Calculated properties

DFT-r2SCAN predicts that LiAlCr4S8 (space group F-43m) has a shear modulus of 39 GPa and a Young's modulus of 100 GPa. r2SCAN+U predicts that gallium ferrite (space group Cm) has a shear modulus of 68 GPa and a Young's modulus of 181 GPa. DFT-r2SCAN gives B4Ca3N3Ni4 (space group I4/mmm) a shear modulus of 84 GPa and a Young's modulus of 212 GPa. r2SCAN+U predicts that MoO6V3 (space group R3) has a shear modulus of 62 GPa and a Young's modulus of 170 GPa. DFT-r2SCAN predicts that Cr3LiN4 (space group P63/mmc) (non-spin-polarized) has a shear modulus of 175 GPa and a Young's modulus of 426 GPa. DFT-r2SCAN predicts that GeLi2Mn2O5 (space group Cmc21) has a shear modulus of 32 GPa and a Young's modulus of 86 GPa. r2SCAN+rVV10 gives H3O2OsTh2 (space group Immm) a shear modulus of 50 GPa and a Young's modulus of 135 GPa. DFT-r2SCAN predicts that CMnV (space group P4/mmm) has a shear modulus of 96 GPa and a Young's modulus of 246 GPa. DFT-r2SCAN gives Cr2FeTb3Te4 (space group P4mm) a shear modulus of 19 GPa and a Young's modulus of 53 GPa. DFT-r2SCAN gives CuPtTa (space group Pnma) a shear modulus of 81 GPa and a Young's modulus of 217 GPa. DFT-r2SCAN predicts that HfRe10W2Zr5 (space group R3m) has a shear modulus of 62 GPa and a Young's modulus of 173 GPa. r2SCAN+U gives Ag6MgMo10O33 (space group P1) a shear modulus of 19 GPa and a Young's modulus of 50 GPa. DFT-r2SCAN predicts that Al2Be3C3 (space group P3m1) has a shear modulus of 152 GPa and a Young's modulus of 358 GPa. DFT-r2SCAN predicts that MnSi2Ti (space group Pbam) has a shear modulus of 122 GPa and a Young's modulus of 290 GPa. r2SCAN+U gives AlCrCuO4 (space group C2/c) a shear modulus of 88 GPa and a Young's modulus of 229 GPa. DFT-r2SCAN gives CeOs2 (space group Fd-3m) a shear modulus of 24 GPa and a Young's modulus of 70 GPa. DFT-r2SCAN predicts that Fe3Ni (space group P4/mmm) has a shear modulus of 82 GPa and a Young's modulus of 214 GPa. r2SCAN+rVV10 predicts that Sb4Te3 (space group R-3m) has a shear modulus of 22 GPa and a Young's modulus of 54 GPa. DFT-r2SCAN gives CN3Ti6 (space group P21/m) a shear modulus of 121 GPa and a Young's modulus of 306 GPa. DFT-r2SCAN gives trirutile zinc antimonate a shear modulus of 96 GPa and a Young's modulus of 249 GPa. r2SCAN+rVV10 predicts that CaNPm2Tl (space group P4/mmm) has a shear modulus of 60 GPa and a Young's modulus of 143 GPa. r2SCAN+rVV10 gives vanadium(III) oxybromide (space group Pmmn) a shear modulus of 27 GPa and a Young's modulus of 68 GPa. DFT-r2SCAN gives Y2Co3Ni (space group R-3m) a shear modulus of 46 GPa and a Young's modulus of 120 GPa. r2SCAN+U predicts that Fe3MnO10P2 (space group C2) has a shear modulus of 59 GPa and a Young's modulus of 156 GPa. r2SCAN+rVV10 predicts that ReTeS (space group F-43m) has a shear modulus of 51 GPa and a Young's modulus of 128 GPa. r2SCAN+U predicts that γ-manganese(III) oxyhydroxide (space group P21/c) has a shear modulus of 70 GPa and a Young's modulus of 174 GPa. r2SCAN+U predicts that NbO8V7 (space group C2/m) has a shear modulus of 104 GPa and a Young's modulus of 262 GPa. r2SCAN+rVV10 gives Cr2PdRb2Te4 (space group Pm) a shear modulus of 18 GPa and a Young's modulus of 47 GPa. DFT-r2SCAN gives BN2V (space group R3m) a shear modulus of 255 GPa and a Young's modulus of 608 GPa. r2SCAN+rVV10 predicts that CrCs8FN9O5 (space group P1) has a shear modulus of 6 GPa and a Young's modulus of 15 GPa. DFT-r2SCAN gives Ba3Cr2O5P2Sc2 (space group I4/mmm) a shear modulus of 50 GPa and a Young's modulus of 127 GPa. r2SCAN+U predicts that CuLiMg5NiO8 (space group Immm) has a shear modulus of 120 GPa and a Young's modulus of 290 GPa.